First-principles data

| compound | case | theory | core-level Si 2p3/2 binding energy (from the vacuum level, calibrated to one measured line) [eV] | core-level Si 2p3/2 binding-energy shift (relative to the substrate's own line) [eV] | initial-state part of the Si 2p3/2 shift (relative to the substrate's own line) [eV] | final-state (screening) part of the Si 2p3/2 shift (relative to the substrate's own line) [eV] |
|---|---|---|---|---|---|---|
| Cl/Si(100)-(2×1) (1 ML, one Cl per dimer atom) | surface Si atom (bonded to 4 Si; 3.2 Å below the surface's top heavy atom; one of 8 alike) | r2SCAN ΔSCF on r2SCAN+rVV10 geometries | 104.85 | -0.08 | -0.13 | 0.05 |